Computed values

With HSE06@PBE, we obtain for cubic MgTlH₃ (magnesium thallium hydride) (space group Pm3̄m, cubic) a calculated band gap of 1.41 eV. With GGA-PBEsol, we obtain for hexagonal BrFMg (space group P6₃/mmc, hexagonal) (+2.4% axial strain in the [11̄00] direction) a calculated band gap of 3.84 eV.